Calculated properties

Formula & Space group & Case & Functional & Remark & Result \\
\hline
orthorhombic Sn2Se3 (tin sesquiselenide) & Pnma & (001) surface, 21.4 Å thick layer & MS1 & - & ionization potential 5.18 eV \\
Sr2Mg3GaSn4 & P-4m2 & neutral B interstitial, 30-atom cell, from the pure elements & hybrid DFT (HSE06) & doubtful: it includes the strain energy of another functional's geometry & defect formation enthalpy ΔH_f 2.35 eV \\
Hf4ZrC4 & I4/m & Si substituting for C, 1 in 16 & PET-OMat-S (machine-learned potential) & - & substitution energy E_sub 2.83 eV \\
trigonal NaAgBaFeV2O8 & P3m1 & - & hybrid DFT (HSE06) & - & theoretical VBM–CBM gap 2.77 eV \\
monoclinic Sc2Se3 (scandium(III) selenide) & C2/c & neutral Se vacancy (V_{Se}) (site 2 of 2), 30-atom cell, Se-rich growth conditions & DFT (PBEsol) & - & defect formation enthalpy ΔH_f 3.37 eV \\
BaV3O8 & P21/m & - & r2SCAN+rVV10 & - & largest local magnetic moment (spin contribution) 0.702 Bohr magnetons \\
beta-NbPt3 & - & substitutional Al on the Pt site (Al_{Pt}) (site 3 of 4), 1 out of 24 & DFT (PBEsol) & - & DOS near E_F (about ±0.4 eV) 0.511 states/eV per atom \\
monoclinic Pb2RuBiO6(001) surface & P2_1/c & 4.2 Å thick layer & DFT (LDA) & not the ground state; doubtful & electron work function 4.26 eV \\
hexagonal LaZnIn & P6_3mc & substitutional Mg on the Zn site (Mg_{Zn}), 1 out of 8 & hybrid DFT (HSE06) & - & DOS near E_F (about ±0.4 eV) 0.203 states/eV per atom \\
TaRuCoGa & F-43m & (110) surface, 6.4 Å film & HISS & doubtful & electron work function 4.51 eV \\
rhombohedral Rh2Co5Ni(11-20) surface & R3m & 3.8 Å thick layer & DFT (r2SCAN) & doubtful: it includes the strain energy of another functional's geometry & surface energy σ 2.40 J/m^2 \\
Ti5Te4 & I4/m & (110) surface, 21.4 Å film & DFT (r2SCAN) & - & theoretical VBM–CBM gap 0.00 eV \\